{"formula": "beta-BaHfP₂O₈", "xc": "r2SCAN", "number of electrons in occupied 5p states per Ba atom": 6.0, "centroid of the occupied Ba 5p PDOS (E_VBM = 0) [eV]": -10.28, "number of electrons in occupied 5d states per Hf atom": 1.7, "centroid of the occupied Hf 5d PDOS (E_VBM = 0) [eV]": -4.30, "number of electrons in occupied 3p states per P atom": 1.0, "centroid of the occupied P 3p PDOS (E_VBM = 0) [eV]": -4.89}
{"formula": "tetragonal In₂Ir₃Nb", "sg": "#123", "xc": "r2SCAN", "cell volume per atom [Å^3/atom]": 16.5}